First-principles data

clean Mo(110), surface Mo atom (bonded to 10 Mo, and to C of the adsorbate; 0.1 Å above the adsorbate-free surface's top heavy atom) beside intact adsorbed MeCHO, 0.89 nm⁻² coverage
functional: PBEsol ΔSCF on r2SCAN+rVV10 geometries
core-level Mo 3d5/2 binding energy (from the Fermi level, calibrated to one measured line): 227.77 eV
core-level Mo 3d5/2 binding-energy shift (relative to the substrate's own line): -0.13 eV